Task: estimate the r²SCAN with HSE06 band edges result for a native N interstitial in LiBa$_2$ReN$_4$ (space group P2$_1$/m).
Answer: number of unpaired electrons in the +1 charge state 0.00, number of unpaired electrons in the 0 charge state 1 and number of unpaired electrons in the -1 charge state 0.00